Computed values

compound & space group & system & theory & remark & result & lab value \\
\hline
Au$_2$Cu$_8$Ge & - & (100)-oriented film, thickness: approx. 13 Å, indexing: ordered cell, substitution: Pt for outermost Au & LDA & - & work function 5.37 eV & - \\
Cr3Si-type V$_3$Ni & - & titanium atom occupying a nickel lattice site, substitution level 1/8 & r²SCAN & - & density of states within about 0.4 eV of the Fermi level 1.169 states/eV per atom & - \\
YZrAs & I4/mmm & neutral zirconium monovacancy, 30-atom supercell & r²SCAN & - & density of states within about 0.4 eV of the Fermi level 0.794 states/eV per atom & - \\
Hg$_2$PoTe & P4/mmm & tin atom occupying a polonium lattice site, substitution level 1/8 & N12 & doubtful: it includes the strain energy of another functional's geometry & substitution energy 0.10 eV & - \\
beta-molybdenum disilicide & - & beryllium atom occupying a silicon lattice site, substitution level 1/18 & r²SCAN+D3(BJ)-ATM & - & substitution energy 0.05 eV & - \\
Pt$_2$PdSi$_4$ & R$\bar{3}$m & gold atom occupying a platinum lattice site, substitution level 1/8 & r²SCAN & - & lattice constant a 3.871 Å; lattice constant c 25.96 Å; mean distance from the doped site to its 8 nearest neighbours 2.572 Å; change in volume per atom 0.806 % & - \\
D022 vanadium trialuminide & - & strontium atom occupying a vanadium lattice site, substitution level 1/9 & PET-OMAD-S (machine-learned potential) & - & substitution energy 3.20 eV & - \\
Hf4Zr3N8 & C2/m & neutral B interstitial, 30-atom cell, from the pure elements & PET-MAD-S 1.6 (machine-learned potential) & - & defect formation energy 2.09 eV & - \\
L12 ZrAl3 & Pm-3m & Hf substituting for Zr, 1 in 8 & SCAN & doubtful: it includes the strain energy of another functional's geometry & substitution energy 0.41 eV & - \\
VW$_8$(100) slab & I4/mmm & d$_{slab}$ = 4.7 Å & r²SCAN+rVV10 & - & work function 4.05 eV & - \\
CoVO$_4$(100) slab & C2/m & d$_{slab}$ = 5.5 Å & BEEF-vdW & - & calculated band gap 0.27 eV & - \\
Cd$_2$Nb$_2$O$_7$ (cadmium pyroniobate) & C2/m & - & r²SCAN & - & mean distance from Nb to its 4 nearest neighbours 1.870 Å & - \\
ScInGaN3 & P3m1 & Zr substituting for Sc (site 2 of 2), 1 in 6 & SevenNet-l3i5 (machine-learned potential) & - & substitution energy 0.14 eV & - \\
Mg$_4$Pd$_2$Sn$_5$ & P2/m & gallium atom occupying a tin lattice site (site 2 of 3), substitution level 1/15 & PET-OMat-S (machine-learned potential) & - & substitution energy 0.12 eV & - \\
MgCd$_6$Se$_6$Te & R3m & neutral native tellurium interstitial, 42-atom host supercell, chemical potentials taken from the elemental phases & r²SCAN+SOC & doubtful: it includes the strain energy of another functional's geometry & defect formation energy 1.96 eV & - \\
ordered Sn$_{0.25}$Ge$_{0.5}$Si$_{0.25}$Se$_{1.75}$S$_{0.25}$ & P1 & - & PBEsol & - & volume 27.1 Å³ per atom & - \\
NbCoNi$_3$Ag & R3m & - & HSE06 & - & density of states within about 0.4 eV of the Fermi level 0.438 states/eV per atom & - \\
β-beryllium oxide & - & bromine atom occupying an oxygen lattice site, substitution level 1/32 & r²SCAN & - & calculated widest gap near the Fermi level 7.347 eV; calculated gap between filled and empty levels 0.000 eV & undoped BeO (P63mc): band gap 10.6 eV \\
Tl$_2$LiMnH$_6$ & P$\bar{3}$m1 & - & HSE06 & - & calculated band gap 1.49 eV & - \\
In$_3$Bi$_3$TeSe$_5$ & Cm & - & r²SCAN & - & mean electron mass 0.62 electron masses & - \\
Rh$_4$ZnGe$_2$ & P4/mmm & lithium atom occupying a zinc lattice site, substitution level 1/4 & PBEsol & - & substitution energy -0.28 eV & - \\
LaRh$_4$Ge$_2$ & P4$_2$/mnm & neutral lanthanum monovacancy, 28-atom host supercell, chemical potentials taken from the elemental phases & HSE06 & doubtful: it includes the strain energy of another functional's geometry & defect formation energy 3.99 eV & - \\
MgFePd$_6$ & P4/mmm & - & PBEsol & - & density of states within about 0.4 eV of the Fermi level 0.867 states/eV per atom; spin polarisation near the Fermi level -12.68 %; largest spin moment on one atom 3.183 μB & - \\
SnPbTi$_2$O$_6$ & I4mm & - & PET-MAD-S 1.6+D3(BJ) (machine-learned potential) & - & volume 12.9 Å³ per atom & - \\